r2SCAN+rVV10 predicts that the (001) surface plane of NO$_2$ [P2$_1$/m, no. 11] (remark: perhaps lowered by a distortion) has an E$_{surf}$ of 0.17 J/m^2.

r2SCAN+U predicts that the (301) surface plane of LuCuO$_3$ [Pnma, no. 62] (remark: may be polar) has an E$_{surf}$ of 1.38 J/m^2.

r2SCAN+rVV10 gives the (21$\bar{1}$) surface plane of Cs$_2$CdSe$_3$ [Cc, no. 9] an E$_{surf}$ of 0.29 J/m^2.

DFT-r2SCAN gives the (001) surface plane of Ni$_2$Pd$_2$PtAg [P4/mmm, no. 123] an E$_{surf}$ of 1.32 J/m^2.

DFT-r2SCAN gives the (110) surface plane of Fe$_9$Rh$_4$Pd$_3$ [Pm$\bar{3}$m, no. 221] an E$_{surf}$ of 1.88 J/m^2.

DFT-r2SCAN predicts that the (001) surface plane of MnCo$_3$ [P4/mmm, no. 123] has an E$_{surf}$ of 2.55 J/m^2.

DFT-r2SCAN predicts that the (100) surface of Mg3SbN [Pm-3m] has an E$_{surf}$ of 1.03 J/m^2.

DFT-PBEsol predicts that the (010) surface of HfTi2Co4Sn2Sb [Imm2] has an E$_{surf}$ of 1.89 J/m^2.

DFT-r2SCAN gives the (231) surface plane of MnAl$_4$N$_5$ [I$\bar{4}$, no. 82] an E$_{surf}$ of 2.43 J/m^2.

DFT-r2SCAN predicts that the (21$\bar{3}$0) surface plane of Y$_6$CrTe$_2$ [P$\bar{6}$2m, no. 189] has an E$_{surf}$ of 0.82 J/m^2.

DFT-r2SCAN gives the (201) surface plane of CrTe [P4$_2$/mmc, no. 131] (remark: may be polar) an E$_{surf}$ of 0.42 J/m^2.

r2SCAN+rVV10 gives the (1-10) surface of Tl2Re3Cl18 [P1] (remark: may be polar) an E$_{surf}$ of 0.16 J/m^2.